Simulation summary

[hybrid DFT (HSE06)] monoclinic LuTaS4 [C2/c] (remark: without LO-TO splitting): highest Γ-point phonon frequency = 445 cm^-1
[GFN1-xTB (tight binding)] In3GaPAs3 [R3m] (remark: without LO-TO splitting): highest Γ-point phonon frequency = 321 cm^-1
[r2SCAN+D3(BJ)] rhombohedral TiS2 [R3m] (remark: without LO-TO splitting): highest Γ-point phonon frequency = 386 cm^-1
[DFT (PBEsol)] cubic Cs2SeBr6 [Fm-3m] (remark: without LO-TO splitting): highest Γ-point phonon frequency = 219 cm^-1